DFT results

Crystal & Space group & Method & Result \\
\hline
hexagonal RuAu₃ & #187 & BEEF-vdW & magnetic moment 0.34 μB per atom \\
tetragonal ordered AuAl₀.₅Ga₀.₅S₂ & #82 & PBEsol & hole mass (harmonic mean over directions) 0.194 m_e \\